Formula; Space group; System; Functional; Theoretical band gap [eV]
(10-10) FeCoSi surface; P-62m; 10.1 Å film; HISS; 0.00
HfTe; I41md; -; N12-SX; 0.00
TeSe5; C2; (100) surface, 10.5 Å film; HSE06@PBE; 1.32
Bi3SbS2Se2Te2; Pm; -; HSE06+D3; 0.75
TlHBr2; -; (100) surface slab, about 7 Å thick (on the ordered crystal's own axes); r²SCAN; 3.21
ordered AgZnIn0.5Ga0.5; Pm; -; r²SCAN; 0.00
(100) BaPd2Sn2 surface; P4/nmm; 9.5 Å film; HSE; 0.00
Sr4Zn2N2AsP; Pm; -; DD-PBE0; 1.39
VRh3; P63/mmc; (0001) surface, 8.5 Å film; HSE12; 0.00
(100) K2MnI5 surface; I4mm; 8.3 Å film; HISS; 0.98
VNi; P4/nmm; (100) surface, 8.8 Å film; HSE; 0.00
LaCePt8In2; P-4m2; -; HSE; 0.00
BaSnS3; C2/m; -; r²SCAN; 2.20
(110) LaPt3Al2 surface; Cmcm; 12.7 Å film; HSE; 0.00
(100) Ni5Ge surface; C2/m; 14.7 Å film; r²SCAN; 0.00
La3CSb; P63/mmc; -; HSE; 0.00
CsBrF2; P6_3/mmc; -; DD-PBE0; 7.84
Sr2SnSb2; P4/mbm; (100) surface, 4.1 Å film; MS-B86bl; 0.00
BaPtZn; P-6m2; -; HSE; 0.00
CdAl4Sb4Se; Cm; -; HSE; 1.49
MoVW2Se8; P2; -; PBEsol+SOC; 0.00
Ca2Pd4InSn; -; (10-10) surface slab, about 8 Å thick, with Sr for the outermost Ca; HSE; 0.00
MgYRh; P-62m; (10-10) surface, 12.5 Å film; r²SCAN; 0.00
Nb4W3; Cm; -; HSE; 0.00